Computed values

With a dielectric-dependent hybrid+SOC, we obtain for the junction between CaTiO3 and Sr0.5Pb0.5TiO3, (001) orientation, at the in-plane lattice constant of NaTaO3 (remark: this method failed a lab check: barrier for electrons) an electron barrier from the first layer into the second of -0.256 eV. Calculations on the junction between ZnMgS (12.5% Zn) and CdMgS (31.25% Cd), (001) orientation, at the in-plane lattice constant of ZnSe with HSE06+SOC yield an electron barrier from the first layer into the second of -0.499 eV, a hole barrier from the first layer into the second of -0.230 eV, a calculated first layer's gap of 4.255 eV and a calculated second layer's gap of 3.525 eV. Calculations on In0.5Al0.5As/In0.6875Al0.3125As on InP(001) with HSE06+SOC yield an electron barrier from the first layer into the second of -0.258 eV, a hole barrier from the first layer into the second of -0.168 eV, a calculated first layer's gap of 1.429 eV and a calculated second layer's gap of 1.003 eV. Calculations on the junction between Ge and Si0.5Ge0.375Sn0.125, (001) orientation, at the in-plane lattice constant of Ge with HSE06+SOC yield an electron barrier from the first layer into the second of -0.156 eV, a hole barrier from the first layer into the second of 0.253 eV, a calculated first layer's gap of 0.716 eV and a calculated second layer's gap of 0.813 eV. With HSE06+SOC, we obtain for the junction between ZnS0.3125Se0.5Te0.1875 and AlAs0.75P0.1875Sb0.0625, (110) orientation, at the in-plane lattice constant of Ge (remark: this method failed a lab check: barrier for electrons) an electron barrier from the first layer into the second of 0.108 eV. Calculations on β-AlIn0.25Ga0.75O3/β-Al1.25In0.5Ga0.25O3 on β-AlIn0.25Ga0.75O3(001) with a dielectric-dependent hybrid+SOC yield an electron barrier from the first layer into the second of -0.130 eV, a calculated first layer's gap of 5.753 eV and a calculated second layer's gap of 5.604 eV. With HSE06+SOC, we obtain for the junction between AlSb and InGaSb (6.25% In), (110) orientation, at the in-plane lattice constant of InAs an electron barrier from the first layer into the second of -0.376 eV, a hole barrier from the first layer into the second of -0.451 eV, a calculated first layer's gap of 1.362 eV and a calculated second layer's gap of 0.534 eV. With HSE06+SOC, we obtain for the junction between In0.5625Ga0.4375P0.25Sb0.75 and GaSb, (001) orientation, at the in-plane lattice constant of GaSb an electron barrier from the first layer into the second of 0.290 eV, a hole barrier from the first layer into the second of -0.065 eV, a calculated first layer's gap of 0.365 eV and a calculated second layer's gap of 0.589 eV. With a dielectric-dependent hybrid+SOC, we obtain for the junction between BaTiO3 and SrHfO3, (001) orientation, at the in-plane lattice constant of BaTiO3 (remark: this method failed a lab check: barrier for electrons) an electron barrier from the first layer into the second of 2.347 eV. Calculations on the junction between GaSb and AlGaSb (68.75% Al), (001) orientation, at the in-plane lattice constant of GaSb with HSE06+SOC yield an electron barrier from the first layer into the second of 0.442 eV, a hole barrier from the first layer into the second of 0.304 eV, a calculated first layer's gap of 0.589 eV and a calculated second layer's gap of 1.335 eV. With HSE06+SOC, we obtain for the junction between InAs and AlGaSb (68.75% Al), (001) orientation, at the in-plane lattice constant of GaSb an electron barrier from the first layer into the second of 1.400 eV, a hole barrier from the first layer into the second of -0.327 eV, a calculated first layer's gap of 0.263 eV and a calculated second layer's gap of 1.335 eV. With HSE06+SOC, we obtain for GaAs0.125Sb0.875/GaSb on InAs(001) an electron barrier from the first layer into the second of 0.162 eV, a hole barrier from the first layer into the second of -0.039 eV, a calculated first layer's gap of 0.487 eV and a calculated second layer's gap of 0.610 eV. Calculations on the junction between In0.375Al0.625As0.625P0.375 and AlGaAs (56.25% Al), (001) orientation, at the in-plane lattice constant of GaAs with HSE06+SOC yield an electron barrier from the first layer into the second of 0.166 eV, a hole barrier from the first layer into the second of -0.093 eV, a calculated first layer's gap of 1.883 eV and a calculated second layer's gap of 1.956 eV. With a dielectric-dependent hybrid+SOC, we obtain for the junction between KTaO3 and KTa0.75Nb0.25O3, (001) orientation, at the in-plane lattice constant of KTaO3 (remark: this method failed a lab check: barrier for electrons) an electron barrier from the first layer into the second of -0.269 eV. Calculations on In0.4375Ga0.5625P/AlAs0.8125P0.1875 on GaAs(001) with HSE06+SOC yield an electron barrier from the first layer into the second of -0.154 eV, a hole barrier from the first layer into the second of 0.159 eV, a calculated first layer's gap of 1.955 eV and a calculated second layer's gap of 1.959 eV. With HSE06+SOC, we obtain for the junction between In0.25Al0.5625Ga0.1875As0.0625P0.9375 and InAlP (43.75% In), (001) orientation, at the in-plane lattice constant of GaAs an electron barrier from the first layer into the second of 0.069 eV, a hole barrier from the first layer into the second of 0.112 eV, a calculated first layer's gap of 1.996 eV and a calculated second layer's gap of 2.177 eV. Calculations on the junction between β-Al0.5In0.25Ga1.25O3 and β-Al0.25In0.25Ga1.5O3, (010) orientation, at the in-plane lattice constant of β-Al0.5In0.25Ga1.25O3 with a dielectric-dependent hybrid+SOC yield an electron barrier from the first layer into the second of -0.234 eV, a calculated first layer's gap of 5.135 eV and a calculated second layer's gap of 4.974 eV. Calculations on the junction between In0.375Al0.625As0.75Sb0.25 and InAlAs (62.5% In), (110) orientation, at the in-plane lattice constant of In0.625Al0.375As with HSE06+SOC yield an electron barrier from the first layer into the second of -0.393 eV, a hole barrier from the first layer into the second of 0.211 eV, a calculated first layer's gap of 1.313 eV and a calculated second layer's gap of 1.131 eV. Calculations on In0.25Al0.75As0.4375Sb0.5625/AlSb on Al0.8125Ga0.1875Sb(001) with HSE06+SOC yield an electron barrier from the first layer into the second of 0.279 eV, a hole barrier from the first layer into the second of -0.047 eV, a calculated first layer's gap of 1.294 eV and a calculated second layer's gap of 1.526 eV. Calculations on the junction between SrTiO3 and YAl0.25Lu0.75O3, (001) orientation, at the in-plane lattice constant of NdScO3 with a dielectric-dependent hybrid+SOC (remark: this method failed a lab check: barrier for electrons) yield an electron barrier from the first layer into the second of 2.862 eV. Calculations on the junction between InAlAs (43.75% In) and GaAs, (001) orientation, at the in-plane lattice constant of GaAs with HSE06+SOC yield an electron barrier from the first layer into the second of -0.192 eV, a hole barrier from the first layer into the second of -0.172 eV, a calculated first layer's gap of 1.669 eV and a calculated second layer's gap of 1.304 eV. With HSE06+SOC, we obtain for the junction between In0.125Al0.1875Ga0.6875Sb and InAs, (001) orientation, at the in-plane lattice constant of InAs an electron barrier from the first layer into the second of -1.007 eV, a hole barrier from the first layer into the second of 0.574 eV, a calculated first layer's gap of 0.732 eV and a calculated second layer's gap of 0.300 eV. Calculations on the junction between YGa0.75Sc0.25O3 and LaAl0.75Ga0.25O3, (001) orientation, at the in-plane lattice constant of YGa0.75Sc0.25O3 with a dielectric-dependent hybrid+SOC (remark: this method failed a lab check: barrier for electrons) yield an electron barrier from the first layer into the second of -0.656 eV. Calculations on GaAs0.8125P0.1875/Zn0.1875Mg0.8125S on Ge(110) with HSE06+SOC (remark: this method failed a lab check: barrier for electrons) yield an electron barrier from the first layer into the second of 0.357 eV.